Relaxed structures from a DFT study of Y at the coincidence interface of Cu(111) with O-terminated α-quartz SiO2(0001)

They can include metastable forms and reference structures, such as a clean host or a free molecule. Learned potentials proposed many of the starting structures, and made any amorphous part.

A slab (Cu86O36Si15Y), relaxed in r2SCAN with the first 21 atoms held:
138
Lattice="7.585 4.3792 0 -7.585 4.3792 0 0 0 38.24" pbc="T T F"
Si -5.202 5.273 15.037
Si -0.145 5.273 15.037
Si 4.911 5.273 15.037
O -5.682 3.957 15.834
O -0.626 3.957 15.834
O 4.431 3.957 15.834
O -2.486 2.061 16.173
O 2.571 2.061 16.173
O 0.042 6.44 16.173
Cu -2.304 3.803 17.198
Cu 2.752 3.803 17.198
Cu 0.224 8.182 17.198
Cu -1.096 1.52 17.548
Cu -3.625 5.899 17.548
Cu 1.432 5.899 17.548
Cu 1.357 1.556 17.64
Cu -4.838 3.718 17.564
Cu 0.218 3.717 17.564
Cu 5.275 3.717 17.564
Cu -1.172 5.935 17.64
Cu 3.885 5.936 17.64
O -0.529 1.847 6.508
O -3.057 6.229 6.51
O 1.999 6.227 6.509
O -0.758 3.025 7.584
O 4.301 3.026 7.589
O 1.769 7.404 7.586
Si -0.22 1.569 8.072
Si -2.748 5.947 8.073
Si 2.308 5.948 8.072
O 1.272 1.403 8.602
O -1.255 5.777 8.602
O 3.801 5.783 8.602
O -3.753 5.07 8.979
O 1.305 5.07 8.98
O 6.361 5.071 8.979
Si -5.202 5.306 9.667
Si -0.144 5.304 9.668
Si 4.912 5.306 9.668
O -5.662 3.917 10.358
O -0.602 3.915 10.36
O 4.452 3.917 10.358
O -2.516 2.097 10.778
O 2.541 2.097 10.778
O 0.011 6.476 10.777
Si -1.569 3.216 11.457
Si 3.487 3.216 11.456
Si 0.958 7.595 11.456
O -2.508 4.342 12.131
O 2.548 4.342 12.131
O 0.019 8.721 12.131
O -0.625 2.506 12.562
O -3.152 6.886 12.56
O 1.903 6.885 12.56
Si -0.14 1.125 13.244
Si -2.668 5.506 13.244
Si 2.389 5.505 13.244
O 1.289 1.38 13.95
O -1.238 5.76 13.949
O 3.818 5.761 13.949
O -3.767 5.027 14.327
O 1.29 5.026 14.328
O 6.346 5.025 14.328
Cu 0.135 0.807 19.528
Cu -2.392 5.187 19.53
Cu 2.664 5.185 19.528
Cu 1.407 7.404 19.55
Cu -3.622 3.043 19.564
Cu -1.12 3.026 19.552
Cu 1.436 3.042 19.563
Cu 3.939 3.023 19.552
Cu -4.902 5.197 19.616
Cu 0.156 5.196 19.617
Cu 5.212 5.199 19.615
Cu -1.095 7.423 19.565
Cu -2.379 2.299 21.629
Cu 0.149 2.289 21.619
Cu 2.68 2.293 21.629
Cu -6.186 4.479 21.626
Cu -3.635 4.482 21.648
Cu -1.125 4.482 21.635
Cu 1.423 4.479 21.65
Cu 3.931 4.479 21.631
Cu 6.475 4.485 21.649
Cu -2.377 6.667 21.624
Cu 0.147 6.673 21.626
Cu 2.675 6.666 21.614
Cu -1.117 1.572 23.7
Cu 1.417 1.56 23.688
Cu 2.685 3.744 23.708
Cu -4.909 3.752 23.679
Cu -2.373 3.756 23.711
Cu 0.15 3.751 23.694
Cu 5.205 3.753 23.695
Cu -3.635 5.945 23.704
Cu -1.111 5.943 23.707
Cu 1.411 5.942 23.693
Cu 3.942 5.945 23.688
Cu 0.148 8.127 23.7
Cu 0.145 0.832 25.745
Cu -3.639 3.03 25.749
Cu 2.674 5.209 25.746
Cu 1.41 7.399 25.745
Cu -1.114 3.032 25.786
Cu 1.414 3.011 25.758
Cu 3.951 3.018 25.788
Cu -4.899 5.212 25.75
Cu -2.368 5.219 25.787
Cu 0.145 5.208 25.777
Cu 5.196 5.218 25.759
Cu -1.121 7.399 25.776
Cu -2.377 2.295 27.843
Cu 0.149 2.274 27.823
Cu 2.68 2.294 27.845
Cu -6.162 4.49 27.781
Cu -3.626 4.491 27.819
Cu 1.413 4.461 27.795
Cu 3.925 4.49 27.824
Cu 6.452 4.491 27.794
Cu 0.142 6.667 27.847
Cu 2.689 6.676 27.781
Cu -1.111 4.505 27.896
Cu -2.355 6.663 27.898
Cu -4.941 3.734 29.791
Cu 1.442 5.873 29.792
Cu 0.102 8.192 29.792
Cu -1.102 1.571 29.926
Cu 1.416 1.583 29.914
Cu -2.364 3.721 29.908
Cu 0.187 3.706 29.857
Cu 2.691 3.761 29.929
Cu 5.185 3.809 29.858
Cu 3.961 5.935 29.913
Cu -3.663 5.972 29.905
Y -1.056 5.976 30.998
Cu 2.513 6.656 31.749
Cu -6.273 4.349 31.75
Cu -3.783 4.408 31.75

A slab (Cu86O36Si15Y), relaxed in r2SCAN with the first 21 atoms held:
138
Lattice="7.585 4.3792 0 -7.585 4.3792 0 0 0 38.24" pbc="T T F"
Si -5.202 5.273 15.037
Si -0.145 5.273 15.037
Si 4.911 5.273 15.037
O -5.682 3.957 15.834
O -0.626 3.957 15.834
O 4.431 3.957 15.834
O -2.486 2.061 16.173
O 2.571 2.061 16.173
O 0.042 6.44 16.173
Cu -2.304 3.803 17.198
Cu 2.752 3.803 17.198
Cu 0.224 8.182 17.198
Cu -1.096 1.52 17.548
Cu -3.625 5.899 17.548
Cu 1.432 5.899 17.548
Cu 1.357 1.556 17.64
Cu -4.838 3.718 17.564
Cu 0.218 3.717 17.564
Cu 5.275 3.717 17.564
Cu -1.172 5.935 17.64
Cu 3.885 5.936 17.64
O -0.528 1.844 6.503
O -3.055 6.228 6.505
O 2 6.224 6.503
O -0.757 3.023 7.579
O 4.301 3.026 7.583
O 1.77 7.403 7.58
Si -0.22 1.567 8.067
Si -2.748 5.947 8.068
Si 2.308 5.947 8.068
O 1.272 1.4 8.599
O -1.256 5.777 8.599
O 3.8 5.781 8.599
O -3.754 5.07 8.974
O 1.304 5.07 8.975
O 6.36 5.07 8.974
Si -5.202 5.305 9.664
Si -0.144 5.304 9.665
Si 4.912 5.305 9.664
O -5.66 3.917 10.357
O -0.602 3.916 10.358
O 4.453 3.917 10.356
O -2.515 2.097 10.775
O 2.541 2.098 10.774
O 0.012 6.477 10.774
Si -1.568 3.215 11.455
Si 3.488 3.215 11.454
Si 0.959 7.594 11.454
O -2.507 4.34 12.131
O 2.549 4.34 12.132
O 0.021 8.719 12.132
O -0.624 2.504 12.559
O -3.152 6.883 12.558
O 1.904 6.883 12.558
Si -0.14 1.125 13.244
Si -2.668 5.504 13.243
Si 2.389 5.504 13.243
O -1.239 5.76 13.95
O 3.817 5.761 13.95
O 1.289 1.381 13.95
O -3.767 5.026 14.327
O 1.29 5.026 14.328
O 6.346 5.026 14.327
Cu 0.135 0.807 19.528
Cu -1.122 3.026 19.55
Cu -2.393 5.187 19.531
Cu 2.662 5.186 19.529
Cu 1.406 7.403 19.547
Cu -3.624 3.043 19.565
Cu 1.434 3.043 19.563
Cu 3.937 3.026 19.551
Cu -4.902 5.198 19.613
Cu 0.153 5.196 19.617
Cu 5.21 5.199 19.616
Cu -1.095 7.424 19.564
Cu -2.383 2.299 21.629
Cu 0.146 2.289 21.616
Cu 2.678 2.297 21.624
Cu -6.184 4.479 21.623
Cu -3.638 4.484 21.648
Cu -1.13 4.48 21.636
Cu 3.928 4.482 21.632
Cu 6.475 4.486 21.646
Cu -2.379 6.669 21.62
Cu 0.146 6.673 21.625
Cu 2.671 6.667 21.619
Cu 1.417 4.48 21.652
Cu -1.122 1.573 23.7
Cu 1.416 1.563 23.68
Cu 0.141 3.75 23.695
Cu 2.679 3.747 23.705
Cu -4.91 3.751 23.684
Cu -2.383 3.754 23.713
Cu 5.204 3.757 23.688
Cu -3.64 5.947 23.699
Cu -1.115 5.941 23.703
Cu 1.405 5.94 23.7
Cu 3.937 5.946 23.696
Cu 0.15 8.129 23.691
Cu 0.142 0.838 25.732
Cu 1.404 3.02 25.75
Cu -1.117 7.404 25.749
Cu 1.41 7.401 25.745
Cu -3.651 3.026 25.772
Cu -1.134 3.032 25.784
Cu 3.948 3.024 25.764
Cu -4.906 5.211 25.751
Cu -2.379 5.212 25.783
Cu 0.138 5.2 25.785
Cu 2.672 5.208 25.759
Cu 5.194 5.221 25.772
Cu 0.127 2.302 27.794
Cu 2.677 2.296 27.796
Cu -6.186 4.494 27.786
Cu 1.421 4.475 27.836
Cu 3.941 4.468 27.83
Cu 6.466 4.484 27.802
Cu -2.358 6.678 27.824
Cu 0.161 6.674 27.808
Cu 2.669 6.666 27.802
Cu -2.401 2.318 27.883
Cu -3.63 4.486 27.854
Cu -1.137 4.473 27.906
Cu 1.402 1.617 29.802
Cu -4.92 3.729 29.791
Cu -3.605 6.015 29.849
Cu -1.132 1.55 29.855
Cu 0.181 3.744 29.891
Cu 2.683 3.737 29.916
Cu 5.207 3.776 29.907
Cu 1.399 5.906 29.912
Cu 3.881 5.89 29.868
Cu -1.084 5.973 29.89
Cu 0.11 8.11 29.852
Y -2.413 3.734 30.998
Cu 0.182 0.871 31.732
Cu -4.929 5.269 31.709
Cu 1.496 7.532 31.755

A slab (Cu86O36Si15Y), relaxed in r2SCAN with the first 21 atoms held:
138
Lattice="7.585 4.3792 0 -7.585 4.3792 0 0 0 38.24" pbc="T T F"
Si -5.202 5.273 15.037
Si -0.145 5.273 15.037
Si 4.911 5.273 15.037
O -5.682 3.957 15.834
O -0.626 3.957 15.834
O 4.431 3.957 15.834
O -2.486 2.061 16.173
O 2.571 2.061 16.173
O 0.042 6.44 16.173
Cu -2.304 3.803 17.198
Cu 2.752 3.803 17.198
Cu 0.224 8.182 17.198
Cu -1.096 1.52 17.548
Cu -3.625 5.899 17.548
Cu 1.432 5.899 17.548
Cu 1.357 1.556 17.64
Cu -4.838 3.718 17.564
Cu 0.218 3.717 17.564
Cu 5.275 3.717 17.564
Cu -1.172 5.935 17.64
Cu 3.885 5.936 17.64
O -0.529 1.849 6.504
O -3.056 6.225 6.503
O 2.001 6.224 6.502
O -0.759 3.025 7.582
O 4.3 3.025 7.579
O 1.77 7.403 7.577
Si -0.221 1.568 8.067
Si -2.749 5.948 8.067
Si 2.308 5.947 8.067
O 1.271 1.4 8.598
O -1.257 5.78 8.599
O 3.8 5.782 8.599
O -3.754 5.071 8.973
O 1.303 5.071 8.973
O 6.359 5.069 8.973
Si -5.202 5.305 9.664
Si -0.145 5.305 9.664
Si 4.911 5.305 9.664
O -5.66 3.917 10.356
O -0.604 3.917 10.356
O 4.452 3.917 10.355
O -2.515 2.097 10.774
O 2.54 2.098 10.774
O 0.012 6.477 10.774
Si -1.569 3.215 11.454
Si 3.488 3.215 11.454
Si 0.96 7.594 11.454
O -2.508 4.339 12.131
O 2.549 4.339 12.132
O 0.021 8.719 12.131
O -0.624 2.504 12.558
O -3.152 6.883 12.556
O 1.904 6.883 12.557
Si -0.14 1.125 13.243
Si -2.668 5.504 13.243
Si 2.389 5.504 13.243
O -1.239 5.759 13.95
O 3.817 5.76 13.95
O 1.289 1.381 13.95
O -3.767 5.027 14.326
O 1.29 5.027 14.327
O 6.346 5.026 14.327
Cu 0.136 0.81 19.53
Cu -2.391 5.189 19.531
Cu 2.664 5.187 19.53
Cu 1.409 7.407 19.55
Cu -3.621 3.045 19.562
Cu -1.12 3.027 19.55
Cu 1.436 3.045 19.562
Cu 3.938 3.026 19.552
Cu -4.9 5.201 19.614
Cu 0.157 5.2 19.616
Cu 5.212 5.199 19.615
Cu -1.093 7.425 19.564
Cu -2.378 2.3 21.628
Cu 0.149 2.293 21.619
Cu 2.679 2.299 21.629
Cu -6.183 4.485 21.627
Cu -3.635 4.486 21.645
Cu -1.123 4.486 21.63
Cu 1.423 4.484 21.65
Cu 3.931 4.482 21.633
Cu -2.376 6.672 21.621
Cu 0.151 6.679 21.628
Cu 2.679 6.67 21.615
Cu 6.477 4.488 21.651
Cu -1.115 1.575 23.702
Cu 1.414 1.568 23.691
Cu -4.906 3.757 23.68
Cu -2.372 3.76 23.7
Cu 0.15 3.758 23.694
Cu 2.681 3.751 23.71
Cu 5.207 3.757 23.696
Cu -1.106 5.949 23.699
Cu 1.419 5.948 23.695
Cu 3.945 5.945 23.693
Cu -3.638 5.952 23.696
Cu 0.153 8.136 23.704
Cu -3.638 3.03 25.742
Cu -4.908 5.221 25.744
Cu 1.417 7.405 25.748
Cu 0.143 0.844 25.765
Cu -1.114 3.038 25.772
Cu 1.408 3.023 25.768
Cu 3.943 3.03 25.774
Cu -2.37 5.225 25.764
Cu 0.16 5.216 25.769
Cu 2.682 5.21 25.764
Cu 5.21 5.219 25.77
Cu -1.114 7.407 25.769
Cu -2.379 2.296 27.822
Cu 0.128 2.325 27.847
Cu 2.688 2.3 27.824
Cu -6.178 4.484 27.795
Cu -3.639 4.505 27.793
Cu -1.078 4.504 27.844
Cu 1.415 4.458 27.845
Cu 3.959 4.509 27.842
Cu 6.486 4.471 27.843
Cu -2.395 6.681 27.841
Cu 0.151 6.687 27.823
Cu 2.697 6.673 27.795
Cu 1.408 1.621 29.795
Cu -2.328 3.742 29.792
Cu -4.902 3.762 29.781
Cu 1.379 5.921 29.793
Cu -1.134 1.516 29.876
Cu 2.741 3.772 29.875
Cu 5.209 3.761 29.895
Cu -1.15 6 29.876
Cu -3.65 5.944 29.989
Cu 3.945 5.961 29.99
Cu 0.166 8.138 29.993
Y 0.152 3.761 31
Cu -3.529 4.109 31.744
Cu -5.877 4.775 31.745
Cu 2.305 6.785 31.743

A slab (Cu86O36Si15Y), relaxed in r2SCAN with the first 21 atoms held:
138
Lattice="7.585 4.3792 0 -7.585 4.3792 0 0 0 38.24" pbc="T T F"
Si -5.202 5.273 15.037
Si -0.145 5.273 15.037
Si 4.911 5.273 15.037
O -5.682 3.957 15.834
O -0.626 3.957 15.834
O 4.431 3.957 15.834
O -2.486 2.061 16.173
O 2.571 2.061 16.173
O 0.042 6.44 16.173
Cu -2.304 3.803 17.198
Cu 2.752 3.803 17.198
Cu 0.224 8.182 17.198
Cu -1.096 1.52 17.548
Cu -3.625 5.899 17.548
Cu 1.432 5.899 17.548
Cu 1.357 1.556 17.64
Cu -4.838 3.718 17.564
Cu 0.218 3.717 17.564
Cu 5.275 3.717 17.564
Cu -1.172 5.935 17.64
Cu 3.885 5.936 17.64
O -0.528 1.846 6.502
O -3.057 6.225 6.502
O 2 6.225 6.502
O -0.758 3.024 7.579
O 4.299 3.024 7.579
O 1.77 7.404 7.579
Si -0.221 1.568 8.066
Si -2.749 5.947 8.066
Si 2.307 5.947 8.066
O 1.271 1.401 8.598
O -1.257 5.779 8.598
O 3.799 5.78 8.598
O -3.754 5.07 8.973
O 1.302 5.07 8.973
O 6.359 5.07 8.973
Si -5.202 5.305 9.663
Si -0.146 5.305 9.663
Si 4.911 5.305 9.663
O -5.661 3.916 10.355
O -0.604 3.916 10.356
O 4.452 3.917 10.355
O -2.516 2.097 10.773
O 2.541 2.097 10.773
O 0.012 6.476 10.773
Si -1.569 3.214 11.454
Si 3.488 3.214 11.454
Si 0.959 7.593 11.453
O -2.507 4.339 12.132
O 2.549 4.338 12.132
O 0.021 8.718 12.132
O -0.624 2.503 12.557
O -3.151 6.883 12.556
O 1.904 6.882 12.556
Si -0.14 1.124 13.243
Si -2.667 5.504 13.243
Si 2.389 5.503 13.243
O 1.289 1.38 13.95
O -1.239 5.76 13.95
O 3.817 5.76 13.95
O -3.767 5.027 14.327
O 1.29 5.026 14.327
O 6.346 5.026 14.327
Cu 0.139 0.81 19.532
Cu 3.94 3.026 19.548
Cu -2.39 5.186 19.528
Cu 2.666 5.187 19.53
Cu -3.618 3.042 19.563
Cu -1.116 3.026 19.553
Cu 1.436 3.046 19.564
Cu -4.897 5.2 19.611
Cu 0.159 5.199 19.619
Cu 5.215 5.198 19.616
Cu -1.087 7.425 19.562
Cu 1.412 7.405 19.551
Cu -2.374 2.294 21.63
Cu 0.152 2.294 21.627
Cu 2.683 2.299 21.62
Cu -6.173 4.486 21.625
Cu -3.63 4.481 21.64
Cu -1.122 4.482 21.631
Cu 3.934 4.479 21.628
Cu -2.369 6.67 21.608
Cu 0.157 6.68 21.631
Cu 2.681 6.665 21.62
Cu 1.423 4.485 21.656
Cu 6.485 4.489 21.653
Cu -1.108 1.573 23.718
Cu 1.423 1.573 23.691
Cu -4.896 3.75 23.679
Cu -2.369 3.746 23.701
Cu 2.682 3.749 23.704
Cu 0.146 3.763 23.704
Cu 5.216 3.754 23.681
Cu -3.63 5.948 23.674
Cu -1.099 5.95 23.694
Cu 1.419 5.948 23.716
Cu 3.948 5.932 23.696
Cu 0.176 8.144 23.701
Cu -3.634 2.994 25.744
Cu 3.953 3.022 25.737
Cu -4.897 5.212 25.725
Cu -2.359 5.209 25.73
Cu -1.07 7.429 25.732
Cu 0.165 0.857 25.78
Cu -1.115 3.03 25.803
Cu 1.39 3.041 25.763
Cu 0.15 5.222 25.807
Cu 2.676 5.196 25.778
Cu 5.212 5.203 25.777
Cu 1.437 7.407 25.777
Cu 2.635 2.312 27.741
Cu -3.615 4.441 27.73
Cu -2.287 6.704 27.704
Cu 3.953 4.448 27.841
Cu -6.153 4.504 27.823
Cu 6.488 4.508 27.846
Cu 2.697 6.646 27.83
Cu -2.361 2.288 27.863
Cu 0.155 2.305 27.898
Cu -1.118 4.487 27.893
Cu 1.417 4.496 27.893
Cu 0.189 6.684 27.866
Cu -3.581 5.997 29.528
Cu -4.852 3.784 29.788
Cu 2.697 3.715 29.948
Cu 5.22 3.723 29.922
Cu 0.172 3.766 29.946
Cu 3.986 5.873 29.873
Cu 0.119 8.145 29.878
Cu -1.099 1.572 29.957
Cu 1.449 1.556 30.035
Cu -2.364 3.76 30.039
Cu -1.11 5.945 29.951
Cu 1.452 5.974 29.985
Cu -3.971 2.859 31.797
Cu -6.079 4.05 31.8
Y -3.776 5.668 31.97

A slab (Cu86O36Si15Y), relaxed in r2SCAN with the first 21 atoms held:
138
Lattice="7.585 4.3792 0 -7.585 4.3792 0 0 0 38.24" pbc="T T F"
Si -5.202 5.273 15.037
Si -0.145 5.273 15.037
Si 4.911 5.273 15.037
O -5.682 3.957 15.834
O -0.626 3.957 15.834
O 4.431 3.957 15.834
O -2.486 2.061 16.173
O 2.571 2.061 16.173
O 0.042 6.44 16.173
Cu -2.304 3.803 17.198
Cu 2.752 3.803 17.198
Cu 0.224 8.182 17.198
Cu -1.096 1.52 17.548
Cu -3.625 5.899 17.548
Cu 1.432 5.899 17.548
Cu 1.357 1.556 17.64
Cu -4.838 3.718 17.564
Cu 0.218 3.717 17.564
Cu 5.275 3.717 17.564
Cu -1.172 5.935 17.64
Cu 3.885 5.936 17.64
O -0.528 1.846 6.503
O -3.056 6.224 6.502
O 2 6.225 6.502
O -0.758 3.024 7.579
O 4.299 3.024 7.579
O 1.77 7.403 7.579
Si -0.221 1.568 8.067
Si -2.749 5.946 8.066
Si 2.307 5.947 8.067
O 1.271 1.401 8.598
O -1.257 5.78 8.598
O 3.8 5.78 8.598
O -3.754 5.07 8.973
O 1.303 5.07 8.973
O 6.359 5.07 8.973
Si -5.202 5.305 9.663
Si -0.146 5.305 9.663
Si 4.911 5.305 9.663
O -5.661 3.916 10.356
O -0.604 3.916 10.356
O 4.452 3.916 10.355
O -2.516 2.097 10.773
O 2.541 2.097 10.774
O 0.012 6.477 10.773
Si -1.569 3.214 11.454
Si 3.488 3.214 11.454
Si 0.959 7.594 11.454
O -2.507 4.339 12.132
O 2.55 4.339 12.132
O 0.021 8.718 12.132
O -0.623 2.503 12.557
O -3.151 6.883 12.557
O 1.904 6.882 12.557
Si -0.14 1.124 13.243
Si -2.668 5.503 13.243
Si 2.389 5.503 13.243
O -1.239 5.759 13.949
O 3.817 5.76 13.95
O 1.289 1.381 13.95
O -3.767 5.027 14.327
O 1.29 5.026 14.327
O 6.346 5.026 14.327
Cu 0.136 0.808 19.527
Cu -1.121 3.029 19.549
Cu -2.392 5.191 19.533
Cu 2.666 5.188 19.53
Cu -3.62 3.046 19.563
Cu 1.436 3.046 19.56
Cu 3.939 3.028 19.553
Cu -4.901 5.201 19.611
Cu 0.157 5.199 19.617
Cu 5.212 5.2 19.618
Cu -1.092 7.425 19.565
Cu 1.41 7.405 19.551
Cu -2.381 2.301 21.631
Cu 0.146 2.294 21.609
Cu 2.679 2.301 21.62
Cu -6.183 4.482 21.622
Cu -3.64 4.49 21.643
Cu -1.127 4.488 21.634
Cu 1.425 4.484 21.648
Cu 3.935 4.485 21.638
Cu -2.375 6.675 21.625
Cu 0.151 6.676 21.63
Cu 2.68 6.668 21.619
Cu 6.48 4.488 21.651
Cu -1.118 1.578 23.698
Cu 1.413 1.569 23.671
Cu -4.91 3.753 23.679
Cu -2.389 3.769 23.701
Cu 0.146 3.758 23.681
Cu 2.69 3.752 23.705
Cu 5.218 3.765 23.703
Cu 1.42 5.939 23.699
Cu 3.949 5.947 23.712
Cu -3.639 5.959 23.693
Cu -1.109 5.952 23.714
Cu 0.156 8.128 23.701
Cu 0.141 0.834 25.732
Cu 1.413 3.026 25.732
Cu -1.149 3.054 25.738
Cu -4.906 5.217 25.723
Cu 1.416 7.379 25.749
Cu -3.656 3.031 25.77
Cu 3.975 3.046 25.77
Cu -2.383 5.24 25.779
Cu 0.154 5.208 25.778
Cu 2.691 5.201 25.777
Cu 5.215 5.227 25.807
Cu -1.103 7.414 25.799
Cu 0.078 2.332 27.706
Cu 2.737 2.315 27.745
Cu -6.176 4.448 27.73
Cu -3.64 4.508 27.821
Cu -1.11 4.516 27.843
Cu 1.425 4.453 27.84
Cu 2.682 6.651 27.83
Cu -2.398 2.309 27.867
Cu 3.958 4.501 27.895
Cu 6.495 4.492 27.894
Cu -2.363 6.689 27.895
Cu 0.153 6.675 27.861
Cu 1.364 1.621 29.534
Cu -4.941 3.793 29.787
Cu 0.155 3.73 29.921
Cu -2.323 3.77 29.873
Cu 5.202 3.771 29.946
Cu 1.391 5.879 29.868
Cu -1.102 1.572 29.952
Cu 2.68 3.718 29.95
Cu -3.657 5.938 30.031
Cu -1.11 5.957 29.955
Cu 3.923 5.982 29.995
Cu 0.159 8.144 30.039
Cu -3.698 4.033 31.797
Cu 1.774 7.236 31.794
Y 1.603 1.292 31.974
